First-principles data

DFT (r2SCAN) run on Au8Sn (space group I4/mmm), (001) surface, 8.2 Å film finished: surface energy σ = 0.91 J/m^2
hybrid DFT (HSE06) run on hexagonal NiWP₂(101̄0) surface (space group No. 194), film 8.6 angstroms in thickness (remark: doubtful: it includes the strain energy of another functional's geometry) finished: surface energy σ = 2.01 J/m^2
DFT (PBEsol) run on tetragonal TaPd₅Al₄(110) surface (space group No. 123), film 8.4 angstroms in thickness finished: surface energy σ = 1.59 J/m^2
MACE-MPA-0+D3(BJ) (machine-learned potential) run on monoclinic Y₂ScGaN₄(010) surface (space group No. 12), film 4.9 angstroms in thickness finished: surface energy σ = 2.57 J/m^2
HSEsol run on LuRe2 (space group P63/mmc), (10-10) surface, 4.6 Å film (remark: doubtful: it includes the strain energy of another functional's geometry) finished: surface energy σ = 2.71 J/m^2
PET-MAD-S 1.6 (machine-learned potential) run on hexagonal YZrB₄(112̄0) surface (space group No. 191), film 4.8 angstroms in thickness finished: surface energy σ = 2.75 J/m^2
DFT-LDA run on tetragonal Zr₂ZnIn(110) surface (space group No. 123), film 8.6 angstroms in thickness (remark: doubtful: it includes the strain energy of another functional's geometry) finished: surface energy σ = 1.80 J/m^2
DFT (r2SCAN) run on orthorhombic AuAg(001) surface (space group No. 74), film 14.2 angstroms in thickness finished: surface energy σ = 1.04 J/m^2
TM run on WRh3 (space group P63/mmc), (10-10) surface, 14.1 Å film (remark: doubtful: it includes the strain energy of another functional's geometry) finished: surface energy σ = 3.03 J/m^2
hybrid DFT (HSE06) run on Zr2Co2Sn (space group P4/mbm), (100) surface, 7.1 Å film (remark: doubtful: it includes the strain energy of another functional's geometry) finished: surface energy σ = 1.93 J/m^2
DFT (PBEsol) run on AcOCl (space group P4/nmm), (100) surface, 10.5 Å film finished: surface energy σ = 0.75 J/m^2
r²SCAN+rVV10 run on Ti5Pd (space group P4/mmm), (110) surface, 6.1 Å film finished: surface energy σ = 2.04 J/m^2
HSEsol run on hexagonal MoCo₅(101̄0) surface (space group No. 189), film 7.5 angstroms in thickness (remark: doubtful: it includes the strain energy of another functional's geometry) finished: surface energy σ = 1.88 J/m^2
DFT (PBEsol) run on tetragonal Ta₈Sn(110) surface (space group No. 139), film 6.9 angstroms in thickness finished: surface energy σ = 3.09 J/m^2
PET-OMat-S (machine-learned potential) run on hexagonal Y₃Au₂Ag₃(101̄0) surface (space group No. 189), film 6.4 angstroms in thickness finished: surface energy σ = 1.18 J/m^2
hybrid DFT (HSE06) run on tetragonal Ag₄Cu(101) surface (space group No. 123), film 8.4 angstroms in thickness (remark: doubtful: it includes the strain energy of another functional's geometry) finished: surface energy σ = 0.98 J/m^2